DFT results

- clean InN(0001) 2x2, In adatom model, neutral B atom on In's site, 1.30 nm² cell: r²SCAN+rVV10 (remark: includes a rearrangement of the surface) Bader charge of the B atom (in an adatom's place) 0.73 e, Bader charge of the B atom (in the top atomic layer (a site that bears an adatom)) 2.21 e
- NbC (Fm-3m), vacancy-assisted Ga migration, on C's site, paired with a vacancy of C: r2SCAN (remark: not checked against measurements; activation energies built on it missed their lab check) barrier to long-range 3D migration 2.69 eV, highest transition-state energy among the impurity hops, referenced to the ground-state impurity–vacancy complex 2.69 eV